Calculated properties

* aqueous species Fe(CN)6³⁻, octahedral, doublet, ligand bound by 6 C; ligand, in any protonation state: cyanide: B3LYP-D4/C-PCM with 12 explicit outer waters average Fe–C(ligand) bond length 1.953 angstrom, number of hydrogen bonds donated to outer-sphere water molecules 0.00, number of hydrogen bonds accepted from outer-sphere water molecules 10
* [Fe(CN)5(H2O)]²⁻ anion in water, octahedral, doublet, ligand bound by 5 C; ligand, in any protonation state: cyanide: B3LYP-D4/C-PCM with 12 explicit outer waters average Fe–C(ligand) bond length 1.954 angstrom, average iron–water bond length 1.966 angstrom, number of hydrogen bonds donated to outer-sphere water molecules 2, number of hydrogen bonds accepted from outer-sphere water molecules 8